Calculated properties

Q: What does GGA-PBE give for Mg$_{2}$S$_{3}$TeZn$_{2}$ (Pmm2)?
A: The mass density is 3.500 g/cm³, the ⟨d$_{NN}$⟩ is 2.449 angstrom, the cell length a is 4.063 angstrom, the cell parameter along the b axis is 4.106 angstrom, the c-axis length is 11.46 angstrom and the average distance from Mg to its 4 nearest neighbors is 2.539 angstrom.